{"compound": "Ge-Sn bond breaking by F⁻(aq) in GeSn modeled as a GeH2(OH)-SnH3 cluster", "system": "3 further explicit waters, etchant at 1 mol/L, direct path with no adduct", "method": "PBE0-D3(BJ)/SMD//B3LYP-D4", "remark": "this method missed its lab check", "Gibbs energy of the first transition state relative to the separated reactants (Ge-F forms, Ge-O forms and Ge-Sn breaks, 25 °C) [kJ/mol]": 107.6, "relative Gibbs energy of TS2 (hydrogen transfer, 25 °C, separated reactants as zero) [kJ mol⁻¹]": 123.4}
{"compound": "regular Si atom (as a self-trapping site) near the interface of amorphous HfO2 on amorphous SiO2", "system": "2.9 Å into the amorphous SiO2 from interface 1, at a site bonded to 4 O, Fermi level at the VBM of amorphous HfO2", "method": "HISS", "remark": "one site in one model; not checked against measurements", "formation energy from the neutral site as built, charge 0 [eV]": 0.00, "formation energy from the neutral site as built, charge -1 [eV]": 7.02}
{"compound": "a free-standing (210) film of 8 cation layers cut from antipolar orthorhombic (Pbca) ZrO2", "system": "indexed on a 10.1 × 5.3 × 5.1 Å cell, with 3 H2O taken up on each face per 74 Å² cell", "method": "PBEsol on r2SCAN+rVV10 geometries", "remark": "not checked against measurements", "formation energy relative to monoclinic P21/c bulk and gas-phase H2O at 0 K [meV per cation]": 167.4, "energy of the uncleaved crystal above the bulk monoclinic phase (space group P21/c) [meV per cation]": 41.0}
{"compound": "reaction SiHCl3* → SiCl3* + H* on Si-terminated PtSi(011) (axes b < a < c) precovered with 15.8 Si per nm²", "system": "1.58 nm² cell", "method": "harmonic transition-state theory on rev-vdW-DF2", "remark": "this method missed its lab check on clean surfaces' barriers; the saddle has no imaginary mode on a rigid slab; the search may have missed a lower arrangement of the layer; may be too fast, as any rise to the separated fragments isn't counted", "log10 of the forward rate constant in s⁻¹ at 200 °C": 5.1, "log10 of the forward rate constant in s⁻¹ at 300 °C": 6.3, "log10 of the forward rate constant in s⁻¹ at 400 °C": 7.0, "log10 of the reactive sticking coefficient at 300 °C": -6.2}
{"compound": "amorphous gallium zinc oxide with an atomic Ga:Zn ratio of 1:1", "system": "Zn atom (bonded to 4 O; 2.77 Å from the defect) at an O vacancy (charge +2; the missing O was bonded to 1 Ga and 3 Zn; nearest metals Ga at 2.1 Å, Zn at 2.7 Å, Zn at 2.8 Å, Zn at 2.9 Å and Ga at 3.2 Å)", "method": "LAK on r2SCAN geometries", "remark": "such values missed their lab check; a learned potential made the glass; includes a lasting rearrangement of the glass", "⁶⁷Zn quadrupole coupling constant (C_Q) [MHz]": -18.1}
{"compound": "Ruddlesden-Popper phase Ba5Zr4O13", "system": "stress-free, space group Ccce, the ideal Ruddlesden-Popper cell's axes a ≤ b", "method": "r2SCAN+rVV10", "remark": "this method missed its lab check; its symmetry isn't settled", "soft-mode frequency along the a axis [cm⁻¹]": 110, "frequency of the soft mode polarized along b [cm⁻¹]": 110, "soft-mode frequency along the c axis [cm⁻¹]": 127, "soft-mode fraction of the ionic dielectric tensor component ε_ion,aa": 0.28, "soft-mode fraction of the ionic dielectric tensor component ε_ion,bb": 0.28, "soft-mode fraction of the ionic dielectric constant along c": 0.39}
{"compound": "reaction Rh(C2H4)2(acac)* → Rh(CH3C(O)CHC(CH2)O)(C2H4)2* + H* on Rh(111) precovered with 15.9 Si per nm²", "system": "1.57 nm² cell, acac: acetylacetonate", "method": "harmonic transition-state theory on RPBE//rev-vdW-DF2", "remark": "the reactant is unbound in this method, so this means little", "log10 of the forward rate constant in s⁻¹ at 200 °C": -7.9, "log10 of the forward rate constant in s⁻¹ at 300 °C": -4.4, "log10 of the forward rate constant in s⁻¹ at 400 °C": -1.9}
{"compound": "amorphous InGaZnO4 quenched at 3 K/ps", "system": "In atom (bonded to 6 O at 2.12 to 2.30 Å), defect-free, quenched sample 6", "method": "r2SCAN with semicore states", "remark": "such values missed their lab check, which had only other elements; a learned potential made the glass", "indium-115 quadrupolar coupling C_Q [MHz]": -132}